Computed values

r2SCAN shifted to the HSE06 gap run on InAlWO₆ (space group P3̄1c) finished: refractive index at 589 nm (E ⊥ c) = 2.22, RI at 589 nm (along c) = 2.15
r2SCAN+rVV10 shifted to the HSE06 gap run on C₄HN₇O₃ (space group P2₁/c) finished: index of refraction at 589 nm almost perpendicular to the ab-plane = 1.70, refractive index nb at 589 nm = 1.91, RI at 589 nm (vibration direction 3° from a) = 2.26
r2SCAN+rVV10 shifted to the HSE06 gap run on K3PS4 (space group Pnma) finished: refractive index for 589 nm light polarised parallel to the a-axis = 1.99, refractive index nb at 589 nm = 2.00, RI at 589 nm (along c) = 1.99
r2SCAN shifted to the HSE06 gap+SOC run on LiBi3O4Cl2 (space group Amm2) finished: refractive index for 589 nm light polarised parallel to the a-axis = 2.35, refractive index nb at 589 nm = 2.36, RI at 589 nm (along c) = 2.19
r2SCAN shifted to the HSE06 gap run on K4PuO5 (space group P-1) finished: RI at 589 nm (vibration direction 28° from a) = 1.84, principal refractive index at 589 nm (36° from b) = 1.92, refractive index at 589 nm at 19° to the c axis = 2.36
r2SCAN+rVV10 shifted to the HSE06 gap run on RbMgPuBr₆ (space group P3̄1c) finished: refractive index at 589 nm (E ⊥ c) = 1.71, RI at 589 nm (along c) = 1.68
r2SCAN shifted to the HSE06 gap run on Na₂Rh₂GeS₆ (space group C2/m) finished: refractive index along c* at a wavelength of 589 nm = 2.67, refractive index nb at 589 nm = 3.35, refractive index for 589 nm light polarised parallel to the a-axis = 3.40
r2SCAN shifted to the HSE06 gap run on Li₄P₄O₈N₄H₄·4H₂O (space group P1̄) finished: refractive index at 589 nm at 35° to the c axis = 1.55, principal refractive index at 589 nm (25° from b) = 1.56, RI at 589 nm (vibration direction 24° from a) = 1.58
r2SCAN shifted to the HSE06 gap run on Sr₃Al₂NpO₉ (space group P3̄m1) finished: refractive index at 589 nm (E ⊥ c) = 2.09, RI at 589 nm (along c) = 2.15
r2SCAN+rVV10 shifted to the HSE06 gap run on beta-ZrNCl finished: refractive index at 589 nm (E ⊥ c) = 2.44, RI at 589 nm (along c) = 2.30
r2SCAN+rVV10 shifted to the HSE06 gap run on C12H16Cl2O2 (space group P21/c) finished: RI at 589 nm (vibration direction 31° from a) = 1.69, refractive index nb at 589 nm = 1.71, refractive index at 589 nm at 26° to the c axis = 1.77
r2SCAN+U shifted to the HSE06 gap run on orthorhombic perovskite CaVO₃ finished: refractive index for 589 nm light polarised parallel to the a-axis = 3.19, refractive index nb at 589 nm = 2.51, RI at 589 nm (along c) = 3.09
r2SCAN+U shifted to the HSE06 gap run on Y₂TiVO₆ (space group P2₁/c) finished: RI at 589 nm (vibration direction 22° from a) = 3.24, refractive index at 589 nm at 56° to the c axis = 3.23, refractive index nb at 589 nm = 3.65
r2SCAN shifted to the HSE06 gap run on ZnGa₂Se₃S (space group P1) finished: principal refractive index at 589 nm (35° from b) = 2.67, RI at 589 nm (vibration direction 18° from a) = 2.69, refractive index at 589 nm at 56° to the c axis = 2.70
r2SCAN shifted to the HSE06 gap run on ZrV₄S₈ (space group P6₃/mmc) finished: refractive index at 589 nm (E ⊥ c) = 4.10, RI at 589 nm (along c) = 3.32
r2SCAN+U shifted to the HSE06 gap run on Ag2CuCoF6 (space group P21/c) finished: refractive index nb at 589 nm = 1.68, RI at 589 nm (vibration direction 17° from a) = 1.68, refractive index at 589 nm at 19° to the c axis = 1.73
r2SCAN+U shifted to the HSE06 gap run on HoCrO3 (space group Pnma) finished: refractive index for 589 nm light polarised parallel to the a-axis = 2.15, refractive index nb at 589 nm = 2.11, RI at 589 nm (along c) = 2.14
r2SCAN shifted to the HSE06 gap run on NaBaBS₃ (space group C2/m) finished: refractive index at 589 nm at 33° to the c axis = 1.97, refractive index nb at 589 nm = 2.24, RI at 589 nm (vibration direction 20° from a) = 2.24
r2SCAN+U+rVV10 shifted to the HSE06 gap run on Cs₂VBr₄ (space group I4/mmm) finished: refractive index at 589 nm (E ⊥ c) = 1.79, RI at 589 nm (along c) = 1.80
r2SCAN+rVV10 shifted to the HSE06 gap run on In₆Br₅Cl (space group Immm) finished: refractive index for 589 nm light polarised parallel to the a-axis = 2.90, refractive index nb at 589 nm = 2.90, RI at 589 nm (along c) = 2.91
r2SCAN shifted to the HSE06 gap run on Na₂CuSi₄O₁₀ (space group P1̄) finished: principal refractive index at 589 nm (33° from b) = 1.53, RI at 589 nm (vibration direction 14° from a) = 1.56, refractive index at 589 nm at 28° to the c axis = 1.57
r2SCAN shifted to the HSE06 gap run on Rb₃Dy₂HoO₆ (space group C2/m) finished: refractive index along c* at a wavelength of 589 nm = 1.81, refractive index for 589 nm light polarised parallel to the a-axis = 1.88, refractive index nb at 589 nm = 1.88
r2SCAN+rVV10 shifted to the HSE06 gap run on Rb₂TaBr₅Cl (space group I4mm) finished: refractive index at 589 nm (E ⊥ c) = 1.98, RI at 589 nm (along c) = 1.99
r2SCAN shifted to the HSE06 gap run on Na₃Mg₂F₇ (space group I4/mmm) finished: refractive index at 589 nm (E ⊥ c) = 1.35, RI at 589 nm (along c) = 1.34
r2SCAN shifted to the HSE06 gap run on Na₃Ho₂ErS₆ (space group C2/m) finished: refractive index along c* at a wavelength of 589 nm = 2.22, refractive index for 589 nm light polarised parallel to the a-axis = 2.36, refractive index nb at 589 nm = 2.36
r2SCAN shifted to the HSE06 gap run on K₂Mo₃As₄O₂₀ (space group C2/c) finished: refractive index nb at 589 nm = 1.82, refractive index for 589 nm light polarised parallel to the a-axis = 1.84, refractive index along c* at a wavelength of 589 nm = 1.97
r2SCAN shifted to the HSE06 gap run on NaTiVS₄ (space group Cm) finished: refractive index nb at 589 nm = 2.08, RI at 589 nm (along c) = 3.32, RI (589 nm, ⊥ bc plane) = 2.65
r2SCAN+rVV10 shifted to the HSE06 gap run on RaBiO₂Br (space group Cmcm) finished: refractive index for 589 nm light polarised parallel to the a-axis = 2.09, refractive index nb at 589 nm = 2.02, RI at 589 nm (along c) = 2.14
r2SCAN+rVV10 shifted to the HSE06 gap run on BaGe₃Se₄ (space group Pm) finished: RI at 589 nm (vibration direction 17° from a) = 3.34, refractive index at 589 nm at 18° to the c axis = 3.64, refractive index nb at 589 nm = 4.27
r2SCAN shifted to the HSE06 gap run on Ca3Al2N4 (space group C2/m) finished: refractive index at 589 nm at 17° to the c axis = 2.22, refractive index nb at 589 nm = 2.27, RI at 589 nm (vibration direction 58° from a) = 2.38
r2SCAN shifted to the HSE06 gap run on NaAgRuF₆ (space group P3̄1c) finished: refractive index at 589 nm (E ⊥ c) = 1.90, RI at 589 nm (along c) = 1.85
r2SCAN+rVV10 shifted to the HSE06 gap run on Cs₃Pu₂ZrTe₆ (space group C2/m) finished: principal refractive index at 589 nm (37° from b) = 2.55, refractive index at 589 nm at 20° to the c axis = 2.78, RI at 589 nm (vibration direction 52° from a) = 2.84